compound	case	functional	remark	electronic energy of the fifth transition state relative to the separated reactants (H-O forms, Ge-H breaks and O-O breaks) [kJ/mol]
HO2⁻ oxidation of the germanium–hydrogen bond of GeF3-H in aqueous medium	explicit solvation by 3 extra waters, 1 molar etchant, oxidation in more than one elementary step	ωB97M-V/SMD//B3LYP-D4	this method missed its lab check; probably too high, as this functional overestimates saddles with a long O-O bond	-32.7